First-principles data

1. non-crystalline InGaZnO4 formed by cooling at 3 kelvin per picosecond, O atom (bonded to 1 In and 2 Ga; 3.60 Å from the defect) at an O vacancy (charge 0; the missing O was bonded to 2 Ga and 1 Zn; nearest metals Ga at 1.4 Å, Zn at 1.4 Å, Ga at 2.1 Å, Zn at 3.5 Å and Zn at 3.6 Å): HSE06 on r²SCAN geometries (remark: such values missed their lab check; a learned potential made the glass) ¹⁷O quadrupolar coupling constant C_Q 5.42 MHz
2. amorphous In-Ga-Zn oxide (In:Ga:Zn = 4:2:3), O atom (bonded to 3 In and 1 Zn; 2.81 Å from the defect) at interstitial H (charge +1; as a hydroxyl; nearest metals Zn at 2.3 Å, In at 2.6 Å, In at 2.6 Å, Zn at 2.6 Å and In at 3.0 Å): HSE06 on r²SCAN geometries (remark: such values missed their lab check; a learned potential made the glass; the structure isn't a minimum in HSE06; includes a lasting rearrangement of the glass) ¹⁷O quadrupolar coupling constant C_Q 2.48 MHz
3. amorphous InZnO_x (In/Zn = 5/1), O atom (neighbours Zn at 2.00 Å (which has 4 O), In at 2.11 Å (5 O), In at 2.19 Å (5 O), In at 2.40 Å (6 O); 3.39 Å from the defect) at an O vacancy holding one H (charge +1; as H on metal; the missing O was bonded to 4 In and 1 Zn; nearest metals Zn at 1.9 Å, In at 2.4 Å, In at 2.6 Å, In at 2.8 Å and In at 2.8 Å): DFT (r2SCAN) (remark: such values missed their lab check; a learned potential made the glass) ¹⁷O quadrupolar coupling constant C_Q -3.50 MHz, asymmetry parameter of the nuclear quadrupole interaction 0.42
4. amorphous InZnO_x (In/Zn = 1/2), O atom (bonded to 3 In and 1 Zn; 3.79 Å from the defect) at an O vacancy (charge 0; the missing O was bonded to 3 In and 1 Zn; nearest metals In at 1.2 Å, Zn at 2.1 Å, In at 2.3 Å, In at 3.1 Å and In at 3.2 Å): LAK on r²SCAN geometries (remark: such values missed their lab check; a learned potential made the glass; the structure isn't a minimum in HSE06) ¹⁷O quadrupolar coupling constant C_Q 4.58 MHz
5. amorphous Ga-Zn oxide (Ga:Zn = 2:1), O atom (bonded to 1 Ga and 3 Zn at 1.80 to 2.14 Å), defect-free, quenched sample 2: HSE06 on r²SCAN geometries (remark: such values missed their lab check; a learned potential made the glass) ¹⁷O quadrupolar coupling constant C_Q -4.50 MHz
6. a-In–Ga–Zn–O with cation ratio In:Ga:Zn = 5:1:6, O atom (bonded to 1 In and 3 Zn at 1.92 to 2.09 Å), defect-free, quenched sample 3: HSE06 on r²SCAN geometries (remark: such values missed their lab check; a learned potential made the glass) ¹⁷O quadrupolar coupling constant C_Q -2.38 MHz
7. a-In–Ga–Zn–O with cation ratio In:Ga:Zn = 2:1:1, O atom (bonded to 3 In and 1 Ga; 3.90 Å from the defect) at interstitial H (charge -1; as H on metal; nearest metals In at 1.8 Å, Ga at 2.6 Å, Zn at 2.7 Å, Zn at 2.7 Å and In at 2.7 Å): DFT (r2SCAN) (remark: such values missed their lab check; a learned potential made the glass; usually not the lowest form at this charge; includes a lasting rearrangement of the glass) ¹⁷O quadrupolar coupling constant C_Q 2.58 MHz, asymmetry parameter of the nuclear quadrupole interaction 0.83
8. a-In–Ga–Zn–O with cation ratio In:Ga:Zn = 3:1:2, O atom (of a hydroxyl; neighbours In at 2.20 Å (which has 6 O), In at 2.20 Å (4 O), In at 2.25 Å (6 O); H at 0.999 Å; 1.0 Å from the defect) at an O vacancy holding two H (charge +2; as one H on metal and a hydroxyl; the missing O was bonded to 2 In, 1 Ga and 1 Zn; nearest metals In at 2.0 Å, In at 2.2 Å, Ga at 2.2 Å, Zn at 2.9 Å and Ga at 3.4 Å): HSE06 on r²SCAN geometries (remark: such values missed their lab check; a learned potential made the glass) ¹⁷O quadrupolar coupling constant C_Q -4.39 MHz, asymmetry parameter of the nuclear quadrupole interaction 0.57
9. a-In–Ga–Zn–O with cation ratio In:Ga:Zn = 4:1:1, O atom (bonded to 1 In, 1 Ga and 2 Zn at 1.83 to 2.17 Å), defect-free, quenched sample 2: DFT (r2SCAN) (remark: such values missed their lab check; a learned potential made the glass) ¹⁷O quadrupolar coupling constant C_Q -2.48 MHz, asymmetry parameter of the nuclear quadrupole interaction 0.22
10. amorphous In2O3, O atom (bonded to 4 In at 2.14 to 2.30 Å), defect-free, quenched sample 1: HSE06 on r²SCAN geometries (remark: such values missed their lab check; a learned potential made the glass) ¹⁷O quadrupolar coupling constant C_Q 1.09 MHz
11. amorphous InGaO_x (In/Ga = 2/1), O atom (bonded to 1 In and 2 Ga at 1.83 to 2.13 Å), defect-free, quenched sample 1: HSE06 on r²SCAN geometries (remark: such values missed their lab check; a learned potential made the glass) ¹⁷O quadrupolar coupling constant C_Q 6.07 MHz
12. amorphous Ga2O3, O atom (bonded to 3 Ga; 2.79 Å from the defect) at an O vacancy (charge +2; the missing O was bonded to 3 Ga; nearest metals Ga at 2.6 Å, Ga at 2.8 Å, Ga at 2.8 Å, Ga at 3.0 Å and Ga at 3.2 Å): DFT (r2SCAN) (remark: such values missed their lab check; a learned potential made the glass) ¹⁷O quadrupolar coupling constant C_Q 5.46 MHz, asymmetry parameter of the nuclear quadrupole interaction 0.10